Calculated properties

r2SCAN+SOC run on WP2 in C2/m, Bi substituting for W, 1 in 12 finished: density of states within about 0.4 eV of the Fermi energy = 0.335 states/eV per atom